r2SCAN meta-GGA run on NiCuGa4 [I4/mcm] finished: ε′(633 nm) = -7.0, imaginary part of the dielectric constant at a wavelength of 633 nm = 17
r2SCAN+rVV10 run on PrBi [Fm-3m] finished: avg. Bader vol. (Pr) = 23.6 Å3, avg. Bader vol. (Bi) = 45.8 Å3